Computed values

When Fe$_{2}$Si$_{3}$Ta$_{3}$ in Cmcm is calculated with r²SCAN, the formation energy from the elements is -0.5 eV atom⁻¹.
When CsCuTe$_{4}$ in P2$_{1}$2$_{1}$2$_{1}$ is calculated with r2SCAN+rVV10, the formation energy from the elements is -0.4 eV atom⁻¹.